Task: estimate the r²SCAN+rVV10 result for Tc(0001) grown on NbIr(101).
Answer: interfacial work of separation 5.19 J/m^2, shortest interfacial contact distance 2.69 angstrom and ΔΦ (Tc relative to NbIr) 0.261 eV